[DFT-HSE06] orthorhombic ordered Cs0.5Rb0.5AuO2 (Amm2), under 1 GPa pressure: longest Cs–X distance (X = first-shell neighbor) = 3.064 angstrom, change in cell volume = -4.736 %
[DFT-r2SCAN] monoclinic CsRbOsO2F4 (Cm), biaxial ε∥ = -1.5%, (001) plane: longest Cs–X distance (X = first-shell neighbor) = 3.376 angstrom, out-of-plane strain normal to (001) = 1.606 %